compound, case, functional, remark, "ε(0/-2) − E_VBM, GaAs [eV]"
interstitial O close to the interface of Al2O3 on the Ga-terminated (001) surface of GaAs, "8.1 Å into the GaAs from interface 2, the lower cation-terminated (001) face of GaAs against Al2O3, bonded to 1 As + 1 Ga at charge 0, bonded to 4 Ga at charge -2", HISS, one site in one model; the same calculation in HSE06 missed its lab check, 1.51